Within PBE0-D3(BJ)//ωB97X-D3(BJ), the gas-phase electron-impact dissociative ionization Sb(NH2) + e⁻ → NH2⁺ + Sb + 2e⁻ (remark: not checked against measurements; a ground state's spin is unsure) is found to have a thermochemical onset at 0 K of 13.45 eV. Within ωB97M-V//ωB97X-D3(BJ), the gas-phase ion-pair formation e⁻ + Hf(NMe2)3(OH) → Hf(NMe2)3⁺ + OH⁻ + e⁻ (remark: not checked against measurements) is found to have a thermochemical onset at 0 K of 9.37 eV. the gas-phase dissociative ionization e⁻ + GeCl2(OtBu) → GeCl2⁺ + OtBu + 2 e⁻ was studied in r2SCAN-D4//ωB97X-D3(BJ) (remark: not checked against measurements), where its thermochemical onset at 0 K equals 11.79 eV. Within PBE0-D3(BJ)//ωB97X-D3(BJ), the gas-phase dissociative electron attachment e⁻ + AlMe2(CH2Ph) → AlMe(CH2Ph) + CH3⁻ (remark: not checked against measurements) is found to have a thermochemical onset at 0 K of 3.46 eV. the gas-phase dissociative electron attachment e⁻ + AlMe2(tBu) → AlMe(tBu) + CH3⁻ was studied in B2GP-PLYP-D3(BJ)//ωB97X-D3(BJ) (remark: not checked against measurements), where its thermochemical onset at 0 K equals 3.48 eV. Within r2SCAN-D4//ωB97X-D3(BJ), the gas-phase ion-pair formation e⁻ + ZrCpF → ZrCp⁺ + F⁻ + e⁻ (remark: not checked against measurements) is found to have a thermochemical onset at 0 K of 9.07 eV. Within PBE0-D3(BJ)//ωB97X-D3(BJ), electron-impact dissociative attachment of TaOF2 gas forming TaF2 and O⁻ (remark: not checked against measurements; a ground state's spin is unsure) is found to have a thermochemical onset at 0 K of 6.43 eV. the gas-phase ion-pair formation e⁻ + P(tBu) → P⁻ + tBu⁺ + e⁻ was studied in B2GP-PLYP-D3(BJ)//ωB97X-D3(BJ) (remark: not checked against measurements), where its thermochemical onset at 0 K equals 8.42 eV.